First-principles data

15R-zinc sulfide by PBE => lattice constant a 3.849 Å, lattice constant c 47.22 Å, density 4.007 g/cm³, mean distance to the nearest neighbour 2.357 Å, shortest distance from S to its first shell of neighbours 2.357 Å, longest distance from S to its first shell of neighbours 2.363 Å [observed: a = 3.82, c = 46.8 Å (15R, hexagonal axes); ZnS (phase not stated): density = 4.1 g/cm³]
Cr3InO4Cl4, 2D sheet, biaxial in-plane strain ε = +1.5% by PBEsol (remark: doubtful) => ionization potential 5.65 eV
Ba2TiSnO6 [P4/mmm], -1.5% biaxial strain in the (001) plane by PBEsol => strain normal to the (001) plane 1.050 %
orthorhombic TiPbBi2O6 [#25] by SCAN (remark: doubtful) => hole mass (harmonic mean over directions) 1.114 m_e
GaScO3 [P3m1] by MACE-MPA-0 (machine-learned potential) => volume 11.7 Å³ per atom
orthorhombic FeCuPCl [#25] by LDA => calculated band gap 0.00 eV
orthorhombic Ge2ZrSiO6 [#38] by SCAN => calculated smallest direct gap 3.483 eV
trigonal NbTaCN [#156], +2.4% equibiaxial strain in (11-20) by PBEsol => density of states within about 0.2 eV of the Fermi level 0.598 states/eV per atom, energy relative to the unstrained cell 14.89 meV/atom, mean in-plane stress, positive in tension 7.841 GPa
L21 AlCo2V by PBEsol => bulk modulus 216 GPa
monoclinic InSc4Y3N8 [#6] by MACE-MPA-0 (machine-learned potential) => bulk modulus 177 GPa
trigonal Nb2ZrHf3N6 [#156] by LAK => density of states within about 0.4 eV of the Fermi level 0.365 states/eV per atom
In2Ga4AlAs7 [Imm2] by PET-OMat-S+D3(BJ) (machine-learned potential) => bulk modulus 63 GPa